CuInSe2 (space group P-4m2), at 300 K by r²SCAN+rVV10 → wavenumber below which modes carry 50% of the heat in a polycrystal with 100 nm grains 43 1/cm, wavenumber below which modes carry 90% of the heat in a polycrystal with 100 nm grains 92 1/cm
Cu2CdSiTe2Se2 (space group Fmm2), at 600 K by r²SCAN+rVV10 → wavenumber below which modes carry 50% of the heat in a polycrystal with 100 nm grains 33 1/cm, wavenumber below which modes carry 90% of the heat in a polycrystal with 100 nm grains 81 1/cm
CuTi2O2(PO4)2 (space group P21/c), at 600 K by r²SCAN → wavenumber below which modes carry 50% of the heat in a polycrystal with 100 nm grains 85 1/cm, wavenumber below which modes carry 90% of the heat in a polycrystal with 100 nm grains 437 1/cm
SrYAgTe2S (space group Cmcm, #63), at 300 K by r²SCAN+rVV10 → wavenumber below which modes carry 50% of the heat in a polycrystal with 100 nm grains 44 1/cm, wavenumber below which modes carry 90% of the heat in a polycrystal with 100 nm grains 120 1/cm
La5B4N9 (space group Pbcm, #57), at 600 K by r²SCAN → wavenumber below which modes carry 50% of the heat in a polycrystal with 100 nm grains 52 1/cm, wavenumber below which modes carry 90% of the heat in a polycrystal with 100 nm grains 221 1/cm
Zn3GaCr8S16 (space group R3m), at 300 K by r²SCAN → wavenumber below which modes carry 50% of the heat in a polycrystal with 100 nm grains 79 1/cm, wavenumber below which modes carry 90% of the heat in a polycrystal with 100 nm grains 174 1/cm
Li16Nb2ON8 (space group R-3, #148), at 300 K by r²SCAN → wavenumber below which modes carry 50% of the heat in a polycrystal with 100 nm grains 105 1/cm, wavenumber below which modes carry 90% of the heat in a polycrystal with 100 nm grains 239 1/cm
calcium lanthanum fluoride (CaLa2F8) (space group C2/m, #12), at 300 K by r²SCAN → wavenumber below which modes carry 50% of the heat in a polycrystal with 100 nm grains 62 1/cm, wavenumber below which modes carry 90% of the heat in a polycrystal with 100 nm grains 206 1/cm
SrGaAsO (space group P63mc, #186), at 600 K by r²SCAN → wavenumber below which modes carry 50% of the heat in a polycrystal with 100 nm grains 81 1/cm, wavenumber below which modes carry 90% of the heat in a polycrystal with 100 nm grains 153 1/cm
ZnMnF6 (space group P-31c), at 300 K by r²SCAN+U → wavenumber below which modes carry 50% of the heat in a polycrystal with 100 nm grains 72 1/cm, wavenumber below which modes carry 90% of the heat in a polycrystal with 100 nm grains 213 1/cm
barium strontium silicide (Ba3SrSi2) (space group Pmc21, #26), at 600 K by r²SCAN → wavenumber below which modes carry 50% of the heat in a polycrystal with 100 nm grains 30 1/cm, wavenumber below which modes carry 90% of the heat in a polycrystal with 100 nm grains 87 1/cm
manganese zirconium selenide (MnZrSe3) (space group P21/m, #11), at 600 K by r²SCAN+rVV10 → wavenumber below which modes carry 50% of the heat in a polycrystal with 100 nm grains 47 1/cm, wavenumber below which modes carry 90% of the heat in a polycrystal with 100 nm grains 143 1/cm
ZnCl2 (space group P42/nmc), at 300 K by r²SCAN+rVV10 → wavenumber below which modes carry 50% of the heat in a polycrystal with 100 nm grains 60 1/cm, wavenumber below which modes carry 90% of the heat in a polycrystal with 100 nm grains 106 1/cm
Sr2CdAs2 (space group Cmc21), at 300 K by r²SCAN+rVV10 → wavenumber below which modes carry 50% of the heat in a polycrystal with 100 nm grains 47 1/cm, wavenumber below which modes carry 90% of the heat in a polycrystal with 100 nm grains 123 1/cm
barium manganese titanium oxide (Ba3MnTi2O9) (space group P63mc, #186), at 300 K by r²SCAN+U → wavenumber below which modes carry 50% of the heat in a polycrystal with 100 nm grains 67 1/cm, wavenumber below which modes carry 90% of the heat in a polycrystal with 100 nm grains 255 1/cm
silver chromium selenide (AgCr2Se4) (space group Fd-3m, #227), at 600 K by r²SCAN → wavenumber below which modes carry 50% of the heat in a polycrystal with 100 nm grains 44 1/cm, wavenumber below which modes carry 90% of the heat in a polycrystal with 100 nm grains 121 1/cm
thallium manganese fluoride (TlMnF4) (space group C2/c, #15), at 300 K by r²SCAN+U → wavenumber below which modes carry 50% of the heat in a polycrystal with 100 nm grains 74 1/cm, wavenumber below which modes carry 90% of the heat in a polycrystal with 100 nm grains 525 1/cm
Ba3Ga(BO3)3 (space group R-3, #148), at 600 K by r²SCAN → wavenumber below which modes carry 50% of the heat in a polycrystal with 100 nm grains 51 1/cm, wavenumber below which modes carry 90% of the heat in a polycrystal with 100 nm grains 152 1/cm
LiCa2SiN3 (space group P21/c, #14), at 300 K by r²SCAN → wavenumber below which modes carry 50% of the heat in a polycrystal with 100 nm grains 76 1/cm, wavenumber below which modes carry 90% of the heat in a polycrystal with 100 nm grains 286 1/cm
strontium indium sulfide (SrIn2S4) (space group Cccm, #66), at 300 K by r²SCAN+rVV10 → wavenumber below which modes carry 50% of the heat in a polycrystal with 100 nm grains 48 1/cm, wavenumber below which modes carry 90% of the heat in a polycrystal with 100 nm grains 142 1/cm
Pr3AsS5Cl2 (space group Cc, #9), at 300 K by r²SCAN → wavenumber below which modes carry 50% of the heat in a polycrystal with 100 nm grains 38 1/cm, wavenumber below which modes carry 90% of the heat in a polycrystal with 100 nm grains 120 1/cm
dysprosium nickel manganese oxide (Dy2NiMnO6) (space group P21/c, #14), at 300 K by r²SCAN+U → wavenumber below which modes carry 50% of the heat in a polycrystal with 100 nm grains 74 1/cm, wavenumber below which modes carry 90% of the heat in a polycrystal with 100 nm grains 254 1/cm
strontium magnesium silicide (SrMg3Si2) (space group C2/m, #12), at 300 K by r²SCAN → wavenumber below which modes carry 50% of the heat in a polycrystal with 100 nm grains 58 1/cm, wavenumber below which modes carry 90% of the heat in a polycrystal with 100 nm grains 174 1/cm
copper zinc fluoride (Cu2ZnF8) (space group P21/c, #14), at 300 K by r²SCAN → wavenumber below which modes carry 50% of the heat in a polycrystal with 100 nm grains 50 1/cm, wavenumber below which modes carry 90% of the heat in a polycrystal with 100 nm grains 170 1/cm